First-principles data

* SnGe$_4$SiN$_8$ (space group #6): DFT-PBEsol effective mass of electrons 0.26 m₀
* MnIr$_2$Al$_3$ (space group #123): MACE-MPA-0 (machine-learned potential) bulk modulus K 163 GPa
* C$_4$H$_6$Se$_4$ (space group #14), constrained to the C$_4$H$_6$S$_4$ lattice: rVV10 bulk modulus K 30 GPa
* AgAuNiSb (space group #156): r²SCAN-L E$_{form}$ 0.21 eV/atom